Calculated properties

one Ca atom on free-standing monolayer 1T-PtSe2 with two Se vacancies, one in each face and as close as they can be, where it lands / r²SCAN+rVV10 / Bader charge on the Ca atom 1.48 e / Hirshfeld-partitioned spin magnetization on Ca 0.00 μ_B / total magnetic moment 0.0 μ_B / distance of closest approach between Ca and Pt atoms 2.70 Å / distance of closest approach between Ca and Se atoms 2.81 Å